## monoclinic InK2Br5 (C2, no. 5)
GGA-PBEsol results
remark: without LO-TO splitting
highest phonon wavenumber at q = 0 (without LO–TO splitting): 211 cm^-1

## KCoSe2 (R3m)
HSE results
remark: without LO-TO splitting
highest phonon wavenumber at q = 0 (without LO–TO splitting): 295 cm^-1

## cubic Mg3NP (Pm-3m, no. 221)
HSE results
calculated energy gap: 2.51 eV

## tetragonal Y4NS3 (I4/mmm, no. 139)
PET-MAD-S 1.6 (machine-learned potential) results
lowest optical phonon frequency at Γ (imaginary shown as negative): -34.13 cm^-1

## tetragonal CuTiY (P4/nmm, no. 129)
GGA-PBEsol results
heat of formation: -0.08 eV/atom

## cubic GaHf3 (Pm-3n, no. 223)
r²SCAN results
Poisson's ratio (Voigt–Reuss–Hill average): 0.255
longitudinal sound speed in the polycrystalline material: 4.083 km/s
speed of sound (shear waves, polycrystal): 2.341 km/s
elastic Debye temperature θD: 285.5 K

## Ge2SeTe (R3m), +3% uniaxial strain along [1-100]
DFT-LDA results
cell volume per atom: 25.1 A^3/atom

## tetragonal SnHgAgCuS4 (I-4, no. 82)
PBEsol+D3(BJ) results
heat of formation: -0.35 eV/atom

## WMoIrRu (Pmmm)
GGA-PBEsol results
N(E) within ~0.2 eV of EF: 0.765 states/eV per atom
⟨vF⟩: 6.148 10⁵ m/s
G_VRH: 168.0 GPa
aggregate Young's modulus Y (VRH): 431.8 GPa
direction-averaged Drude plasma frequency: 7.795 eV
orientationally averaged ρλ figure of merit: 5.760 10⁻¹⁶ Ω m²

## monoclinic GaAg2BSe2S2 (C2, no. 5)
mBEEF results
electron effective mass m*: 0.18 m_e

## BaScSe2 (R-3m)
r²SCAN results
N(E) within ~0.2 eV of EF: 0.506 states/eV per atom
⟨vF⟩: 4.695 10⁵ m/s
direction-averaged Drude plasma frequency: 3.768 eV
unscreened plasma energy in the basal plane: 3.850 eV
Drude plasma frequency for light polarized along c: 3.600 eV
orientationally averaged ρλ figure of merit: 18.97 10⁻¹⁶ Ω m²

## Tl2TeCl2Br4 (I4/m)
revPBE0 results
calculated energy gap: 3.87 eV